First-principles data

Crystal; Space group; System; Method; Remark; Result
BaMoPO6; P312; -; r²SCAN; not the ground state; electron effective mass 1.12 mₑ
SrCaPt2Ga; Imm2; -0.5% biaxial strain in the (010) plane; HSE; -; "N(E) within ~0.2 eV of EF 0.285 states/eV per atom; strain energy per atom 0.546 meV per atom; mean in-plane stress σ∥ (positive = tensile) -0.743 GPa"
CoBi2O6; P-31m; +2.4% strain along the [0001] axis, no transverse cell relaxation; r²SCAN; doubtful: two programs disagree under PBEsol; "N(E) within ~0.2 eV of EF 0.295 states/eV per atom; spin polarization around the Fermi energy -94.71 %; maximum atom-resolved spin moment 2.718 Bohr magnetons; stress along the uniaxial loading direction (positive for tension) 3.194 GPa"
PtIr2Cu3; P-6m2; (0001) biaxial strain, ε = +0.75%; GGA-PBEsol; -; atomic volume 13.3 Å3/atom
Sn3SiGe; R3m; -; HSE; -; atomic volume 29.3 Å3/atom
ZrV3; Fm-3m; -; r²SCAN; -; E_f 0.22 eV atom⁻¹
Ta5Fe; P4/mmm; (100) biaxial strain, ε = +2.4%; r²SCAN; without LO-TO splitting; highest-frequency Γ mode without LO–TO splitting 220 cm-1
LiH3SO; C2/m; -; HSE06+D3; -; highest Γ-point phonon frequency of the simulation cell 3880 cm-1
Ca2HgZnTe4; R3m; -; PET-MAD-S 1.6 (machine-learned potential); -; atomic volume 37.7 Å3/atom
Be5NbO6; C2/m; -; r2SCAN+D3(BJ)-ATM; -; E_f -2.01 eV atom⁻¹
stannite Ag2CoSnS4; -; (100)-plane biaxial strain: +1.6%, cell clamped out of plane; HSE; -; net magnetization 0.00 Bohr magnetons per atom
Ba2Ag2S2Se; C2/m; -; PET-OMat-S (machine-learned potential); -; E_f -1.20 eV atom⁻¹
TiWSi; P4/nmm; -; optB88-vdW; -; E_f -0.37 eV atom⁻¹
Ti3Ni2PdGe3; Amm2; -; r²SCAN; -; "N(E) within ~0.4 eV of EF 0.621 states/eV per atom; highest Γ-point phonon frequency of the simulation cell 296.4 cm-1; energy of mixing ΔE_mix (reference states: TiPdGe and TiNiGe, both in space group P-62m) 4.482 meV per atom"
MgInGaTe2S2; P1; -; PBE0; -; calculated energy gap 2.91 eV
Al2SeS; R3m; constrained to the In2SeS lattice; DFT-LDA; -; calculated energy gap 0.00 eV